compound & case & theory & remark & spin-up areal resistance [fΩ m²] & RA of the spin-down channel alone [fΩ m²] \\
\hline
substitutional Mn (Ni site) at the (110) twin boundary of NiSi in the MnP structure & 2.94 solutes per nm² of boundary & r²SCAN + Landauer transport & this method missed its lab check on pure metals' clean boundaries; the functionals differ widely on the added resistance; what a magnetic solute adds depends strongly on the functional; the functionals differ on the solute's moment; may not be converged & 2.67 & 2.89 \\